First-principles data

(0001)-oriented wurtzite ZnO between shorted (111)-oriented palladium electrodes, 8 cation layers thick, fcc Pd strained to match the film, abrupt interfaces, single domain / LDA on r²SCAN+rVV10 geometries (remark: the same calculation in r2SCAN+rVV10 missed its lab check; sensitive to spin; a band edge is near the Fermi level in r2SCAN+rVV10, so carriers may spill into the film; includes any change in the interface's bonding) / change in the electron barrier on polarization switching (pointing away from the electrode minus toward it) -0.16 eV
4H-SiC [P63mc], Cr on Si's site, 4H polytype, charge +1, spin 1/2, on the hexagonal site of Si, about C1 symmetry, nucleus: Cr with 4 C at 1.89 to 1.90 Å, part of the defect and with the most spin / DD-PBE0 on HSE06 geometries (remark: not checked against measurements) / quadrupole coupling eQVzz/h of ⁵³Cr -22.8 MHz
InGaZnO4 [P2/m], Ir on Ga's site, Ga and Zn ordered in rows, charge +3, spin 1/2, about Cs symmetry, nucleus: Ga with 4 O at 1.85 to 1.94 Å, 3.24 Å from the atom with the most spin / hybrid DFT (HSE06) (remark: the isotropic part lacks core polarization) / isotropic ⁶⁹Ga hyperfine coupling a -3.21 MHz / axial ⁶⁹Ga hyperfine coupling b (A∥ = a + 2b) 0.29 MHz
RhAl [Pm-3m], interstitial F, most stable site, F next to 2 Al, F taken from HF with release of H2 / RPBE on rescaled r²SCAN geometries (remark: not checked against measurements) / solution energy (without zero-point energy) 3.83 eV / solution energy (with zero-point energy from r2SCAN) 3.78 eV